Simulation summary

Task: estimate the PBE+D3 result for ZnCd4Se4Te (No. 160) (remark: doubtful: it includes the strain energy of another functional's geometry).
Answer: formation energy -0.5 eV per atom